{"compound": "amorphous SiO2 after drying, with 1.4 free OH/nm² and exposed, strained Si centers", "system": "Hf atom (bonded to 4 Br, and to O of the surface) of intact adsorbed HfBr4, at a coverage of 0.69/nm²", "method": "r2SCAN+rVV10", "remark": "one small patch, and a learned potential made the glass; the surface is metastable, as it has a lower form; at best metastable, as a reacted form is lower", "minimum bond distance r_min(Hf–Br) [Å]": 2.46, "maximum bond distance r_max(Hf–Br) [Å]": 2.52, "adsorbate–surface Hf–O bond length [Å]": 2.29, "height h above the top non-H atom of the adsorbate-free slab [Å]": 0.7}
{"compound": "Ru(0001), with a quarter layer of O in hcp hollows (2×2)", "system": "Hf atom (bonded to 4 Br, and to O and 2 Ru of the surface) of intact adsorbed HfBr4, coverage 0.99 per nm²", "method": "r2SCAN+rVV10", "remark": "partly dissociated, with a bond stretched by over 18%; a bond of the surface opens", "minimum bond distance r_min(Hf–Br) [Å]": 2.49, "maximum bond distance r_max(Hf–Br) [Å]": 2.93, "adsorbate–surface Hf–O bond length [Å]": 1.92, "shortest Hf(adsorbate)–Ru(surface) bond length [Å]": 3.08, "maximum Hf–Ru bond distance to the substrate [Å]": 3.11, "height h above the top non-H atom of the adsorbate-free slab [Å]": 1.3}